First-principles data

When the reaction Hf(C2H5)4* → Hf vacancy + Hf(C2H5)4(g) at a top Hf atom (originally bonded to 4 O and 3 Cl) on Cl-terminated m-HfO₂(1̄11) (9.2 Cl nm⁻²) (surface unit cell of 1.31 nm²) is calculated with r2SCAN+rVV10 (remark: not checked against measurements; includes the strain of a crowded layer; may include a rearrangement of the surface), the energy required for desorption of the etch product is 1.42 eV.